| Formula | Symmetry | System | Method | Remark | Result |
|---|---|---|---|---|---|
| YAlN2 | Cm | Pm order with 50% unlike pairs | PBE | - | density 4.142 g/cm³; mean distance to the nearest neighbour 2.002 Å |
| orthorhombic Zr4CN3 | Cmmm | - | PBEsol | - | density of states within about 0.2 eV of the Fermi level 0.282 states/eV per atom |
| Ag3Zn3Sn2 | Pm | -0.5% biaxial strain in the (010) plane | r2SCAN | doubtful: the cell may not be fully relaxed | shortest distance from Sn to its first shell of neighbours 2.875 Å; longest distance from Sn to its first shell of neighbours 3.268 Å |
| trigonal ordered Mg0.25Zn0.75O | P3m1 | +1% (0001) biaxial strain | PET-OMat-S+D3(BJ) (machine-learned potential) | - | energy relative to the unstrained cell 1.502 meV/atom; mean in-plane stress, positive in tension 1.958 GPa |
| monoclinic cesium europium gallium hydride CsEuGa4H4 | P2/m | - | PET-OMat-S (machine-learned potential) | without LO-TO splitting | top optical phonon 1396 cm⁻¹ |
| trigonal lanthanum lutetium sulfide LaLuS3 | P3m1 | - | PET-OMat-S (machine-learned potential) | - | lowest optical phonon at the zone centre (negative if imaginary) 62.69 cm⁻¹ |
| niobium gallium carbide MAX phase | - | - | PBE | - | density of states within about 0.2 eV of the Fermi level 0.436 states/eV per atom |
| rhombohedral Hg2AsI | R3m | -0.8% (0001) biaxial strain | PBEsol | - | density of states within about 0.2 eV of the Fermi level 0.098 states/eV per atom; energy relative to the unstrained cell 1.233 meV/atom; mean in-plane stress, positive in tension -0.734 GPa |
| monoclinic lithium copper manganese oxide Li4Cu2Mn2O7 | C2/m | - | PBE+U | - | energy of formation -1.8 eV per atom |
| tetragonal CoPt3AgCd3 intermetallic | P4mm | - | PET-OMat-S (machine-learned potential) | - | bulk modulus 112 GPa |
| tetragonal Ag2CuAl intermetallic | P4/mmm | - | PBEsol | - | lattice constant a 3.997 Å; lattice constant c 3.716 Å; density 8.568 g/cm³; mean distance to the nearest neighbour 2.729 Å; shortest distance from Al to its first shell of neighbours 2.729 Å; longest distance from Al to its first shell of neighbours 2.826 Å |
| CdI2-type iron diiodide | - | - | rev-vdW-DF2 | - | volume 30 Å³ per atom |
| tetragonal MoCSi | I4mm | - | WC | doubtful: it includes the strain energy of another functional's geometry | energy of formation 0.3 eV per atom |
| monoclinic lutetium aluminum gallium oxide LuAlGa2O6 | Cm | - | r2SCAN | - | mean electron mass 0.35 electron masses |
| MgCd4ZnS6 | P3m1 | +2.4% biaxial strain in the (10-10) plane, other dimensions held | vdW-DF2 | - | mean electron mass 0.15 electron masses |
| HfSn2Te3S2Se | - | sheet, -1% biaxial strain in its plane | PBE | - | density of states within about 0.2 eV of the Fermi level 0.212 states/eV per atom; energy relative to the unstrained cell 1.851 meV/atom; mean in-plane stress, positive in tension -0.691 N/m |